Formula & Symmetry & System & Theory & Remark & Result \\
\hline
4H-SiC & P63mc & Si on C's site next to a vacancy of C, 4H polytype, charge +2, C1 symmetry, local vibrational mode: the 2nd highest of 2, in a phonon gap & r2SCAN & - & share of the mode's kinetic energy (on the defect's Si) 0.43; share of the mode's kinetic energy (on a Si 2.16 Å from the defect's Si) 0.21; share of the mode's kinetic energy (on a Si 2.19 Å from the defect's Si) 0.12; share of the mode's kinetic energy (on a Si 2.15 Å from the defect's Si) 0.10; angle of the motion from the c axis (for the defect's Si) 67 degrees \\
diamond cubic Si & Fd-3m & carbon interstitial, charge +1, C2v symmetry, local vibrational mode: the highest of 2, mainly a stretch of Si-C & r2SCAN & - & share of the mode's kinetic energy (on the defect's C) 0.73; share of the mode's kinetic energy (on a Si 1.77 Å from the defect's C) 0.26; angle of the motion from a ⟨100⟩ direction (for the defect's C) 4 degrees \\
zinc-blende GaP & F-43m & interstitial P, charge +1, Cs symmetry, local vibrational mode: the 2nd highest of 6 found about its light atoms, mainly a stretch of Ga-P & r2SCAN & further local modes may be missing & share of the mode's kinetic energy (on a Ga 2.21 Å from the defect's P) 0.29; share of the mode's kinetic energy (on the defect's P) 0.25; share of the mode's kinetic energy (on a nearby P, the higher in share of 2 such) 0.24; share of the mode's kinetic energy (on a nearby P, the lower in share of 2 such) 0.10; share of the mode's kinetic energy (on a P 2.19 Å from the defect's P, the higher in share of 2 such) 0.04; share of the mode's kinetic energy (on a P 2.19 Å from the defect's P, the lower in share of 2 such) 0.04 \\
wurtzite GaN & P63mc & Ca on Ga's site next to P on N's site, charge +1, C1 symmetry, local vibrational mode: the 2nd highest of 3, in a phonon gap & r2SCAN & - & share of the mode's kinetic energy (on an N 1.82 Å from the defect's P) 0.61; share of the mode's kinetic energy (on the defect's P) 0.18; share of the mode's kinetic energy (on a Ga 2.15 Å from the defect's P) 0.08 \\